(100) Pt<sub>2</sub>Sn surface (space group I4/mmm), 3.9 Å thin film
functional: HSE06
workfunction: 4.8 eV

2H-AgAlO<sub>2</sub>, iron-on-silver substitution, 1 out of 8
functional: PBEsol
substitution energy: 0.6 eV

GaNi<sub>2</sub>Sc<sub>2</sub>Si (space group C2/m)
functional: PET-OMat-S (machine-learned potential)
ΔH<sub>mix</sub> relative to ScNiGa (Imma) and ScNiSi (Imma): 9.910 meV/atom

(10-10) Pd<sub>2</sub>Y<sub>3</sub>Zn surface (space group P-3m1), 12.8 Å thin film
functional: PET-MAD-S 1.6 (machine-learned potential)
E<sub>surf</sub>: 1.2 J/m²